Computed values

## interstitial carbon impurity in an asymmetric Σ75 coincidence boundary of fcc iridium, (3 -4 0)/(2 -11 10), 52.2°, site ranked 1 of 160 from the most stable by a learned potential, 0.9 solute atoms per nm²
LAK + Landauer transport results
remark: the same calculation in r2SCAN missed its lab check on pure metals' clean boundaries
increase in resistance-area product over the clean boundary: 0.024 fΩ m²
specific resistance (resistance × area): 0.639 fΩ m²
⟨R⟩ for electrons impinging from the (3 -4 0) grain: 56.4 %
⟨R⟩ for electrons impinging from the (2 -11 10) grain: 55.6 %
Landauer G/A: 0.8756 ×10¹⁵ S/m²

## S segregated at the fcc Cu Σ5 (210)[001] symmetric tilt GB, substituting for Cu, 1.17 solute atoms per nm²
PBEsol + Landauer transport results
remark: the same calculation in r2SCAN missed its lab check on pure metals' clean boundaries; may not be converged
increase in resistance-area product over the clean boundary: 0.175 fΩ m²
specific resistance (resistance × area): 0.314 fΩ m²
mean electron reflectivity: 26.7 %
Landauer G/A: 0.8492 ×10¹⁵ S/m²

## Σ3 (111)[1-10] symmetric tilt grain boundary of CsCl-structured RuAl with substitutional P on Al sites, 6.49 solute atoms per nm²
PBEsol + Landauer transport results
remark: the same calculation in r2SCAN missed its lab check on pure metals' clean boundaries; may not be converged
increase in resistance-area product over the clean boundary: 0.18 fΩ m²
specific resistance (resistance × area): 1.68 fΩ m²
mean electron reflectivity: 69.9 %
Landauer G/A: 0.4164 ×10¹⁵ S/m²

## asymmetric Σ23 high-angle grain boundary of bcc Mo, (5 -14 3)/(-5 -13 6), 40.5°, hosting an O interstitial, site ranked 45 of 86 from the most stable by a learned potential, 0.66 solute atoms per nm²
PBEsol + Landauer transport results
remark: the same calculation in r2SCAN missed its lab check on pure metals' clean boundaries
increase in resistance-area product over the clean boundary: 0.027 fΩ m²
specific resistance (resistance × area): 0.919 fΩ m²
⟨R⟩ for electrons impinging from the (5 -14 3) grain: 53.8 %
⟨R⟩ for electrons impinging from the (-5 -13 6) grain: 53.3 %
Landauer G/A: 0.5831 ×10¹⁵ S/m²

## Cl at the asymmetric 61.9° grain boundary (1 -5 5)/(-7 -1 1) (Σ17) in fluorite CoSi2, lowest arrangement found, 3.96 solute atoms per nm²
LAK + Landauer transport results
remark: the same calculation in r2SCAN missed its lab check on pure metals' clean boundaries; the solute changed the boundary's structure; a lower structure may exist; may not be converged
increase in resistance-area product over the clean boundary: -0.44 fΩ m²
specific resistance (resistance × area): 2.65 fΩ m²
⟨R⟩ for electrons impinging from the (1 -5 5) grain: 67.9 %
⟨R⟩ for electrons impinging from the (-7 -1 1) grain: 67.4 %
Landauer G/A: 0.2554 ×10¹⁵ S/m²

## Ta segregated at the fcc Rh Σ5 (210)[001] symmetric tilt GB, substituting for Rh, 3.1 solute atoms per nm²
r2SCAN + Landauer transport results
remark: this method missed its lab check on pure metals' clean boundaries; may not be converged
increase in resistance-area product over the clean boundary: 0.169 fΩ m²
specific resistance (resistance × area): 0.478 fΩ m²
mean electron reflectivity: 53.0 %
Landauer G/A: 1.108 ×10¹⁵ S/m²

## 104° asymmetric (2 -3 5)/(-1 0 -1) grain boundary in NiSi (structure type MnP) decorated with O interstitials, site ranked 2 of 156 from the most stable by a learned potential, 0.79 solute atoms per nm²
LAK + Landauer transport results
remark: the same calculation in r2SCAN missed its lab check on pure metals' clean boundaries; may depend on the cell's size; may not be converged
increase in resistance-area product over the clean boundary: 0.21 fΩ m²
specific resistance (resistance × area): 2.22 fΩ m²
⟨R⟩ for electrons impinging from the (2 -3 5) grain: 55.4 %
⟨R⟩ for electrons impinging from the (-1 0 -1) grain: 58.5 %
Landauer G/A: 0.2562 ×10¹⁵ S/m²

## Mo substituting for Ni at the Σ3 (112)[1-10] symmetric tilt grain boundary in CsCl-type NiAl, 2.49 solute atoms per nm²
LAK + Landauer transport results
remark: the same calculation in r2SCAN missed its lab check on pure metals' clean boundaries; may not be converged
increase in resistance-area product over the clean boundary: 0.453 fΩ m²
specific resistance (resistance × area): 0.759 fΩ m²
mean electron reflectivity: 44.3 %
Landauer G/A: 0.5831 ×10¹⁵ S/m²

## hcp Ru (10-12)[1-210] symmetrical tilt grain boundary containing Ag, substituting for Ru, 2.92 solute atoms per nm²
LAK + Landauer transport results
remark: the same calculation in r2SCAN missed its lab check on pure metals' clean boundaries; may not be converged
increase in resistance-area product over the clean boundary: 0.045 fΩ m²
specific resistance (resistance × area): 0.595 fΩ m²
mean electron reflectivity: 50.9 %
Landauer G/A: 0.8557 ×10¹⁵ S/m²

## Ni at the Σ3 STGB (boundary plane (111), tilt axis [1-10]) in bcc W, interstitial, 5.75 solute atoms per nm²
LAK + Landauer transport results
remark: the same calculation in r2SCAN missed its lab check on pure metals' clean boundaries; may not be converged
increase in resistance-area product over the clean boundary: -0.54 fΩ m²
specific resistance (resistance × area): 1.14 fΩ m²
mean electron reflectivity: 45.7 %
Landauer G/A: 0.4008 ×10¹⁵ S/m²

## MoSi2 (C11b structure) with Mo replaced by Sn at the (112)[1-10] STGB, 4.89 solute atoms per nm²
r2SCAN + Landauer transport results
remark: this method missed its lab check on pure metals' clean boundaries; the solute changed the boundary's structure; may not be converged; sensitive to the cell, as the crystal has few channels
increase in resistance-area product over the clean boundary: 7.2 fΩ m²
specific resistance (resistance × area): 22.0 fΩ m²
mean electron reflectivity: 74.1 %
Landauer G/A: 0.03365 ×10¹⁵ S/m²

## P substituting for Cu at the (211) twin boundary in θ-CuAl2, 1.36 solute atoms per nm²
LAK + Landauer transport results
remark: the same calculation in r2SCAN missed its lab check on pure metals' clean boundaries; may include another fault beside the boundary; may not be converged
increase in resistance-area product over the clean boundary: 0.060 fΩ m²
specific resistance (resistance × area): 1.01 fΩ m²
mean electron reflectivity: 48.5 %
Landauer G/A: 0.4809 ×10¹⁵ S/m²

## S on Ti sites of the (011) twin boundary in the C54 polymorph of TiSi2, 3.53 solute atoms per nm², with a the shortest axis and c the longest
PBEsol + Landauer transport results
remark: the same calculation in r2SCAN missed its lab check on pure metals' clean boundaries; may not be converged
increase in resistance-area product over the clean boundary: 1.14 fΩ m²
specific resistance (resistance × area): 1.92 fΩ m²
mean electron reflectivity: 54.0 %
Landauer G/A: 0.2811 ×10¹⁵ S/m²

## Cu substituting for Sc at the Σ5 (210)[001] symmetric tilt grain boundary in L12 Al3Sc, 2.68 solute atoms per nm²
r2SCAN + Landauer transport results
remark: this method missed its lab check on pure metals' clean boundaries; may not be converged
increase in resistance-area product over the clean boundary: 0.7 fΩ m²
specific resistance (resistance × area): 2.24 fΩ m²
mean electron reflectivity: 56.3 %
Landauer G/A: 0.2518 ×10¹⁵ S/m²